When gaseous ReBr3 (name: rhenium tribromide) is calculated with B2GP-PLYP-D3(BJ)//ωB97X-D3(BJ), the electronic energy of the triplet state with respect to the quintet state is 0.24 eV. We ran r²SCAN on the Ag atom at the Cu/Ta2N coincidence interface with Cu(111) parallel to Ta-terminated trigonal Ta2N(0001) (solute coverage 1 atom per 0.72 nm², 13:9 coincidence cell, 13.9° rotation, Ta2N strained -1.2% and -1.2%) (remark: this method missed its lab check; an idealized interface, with no sites tried inside the Ta2N; the conductor would break within itself first) and found that its change in Griffith work of interfacial separation per solute atom (Rice-Wang, negative if embrittling), solute on the copper fracture surface is -0.45 eV and its areal change in interface separation energy caused by the solute, solute left on the Cu surface is -0.10 J m-2.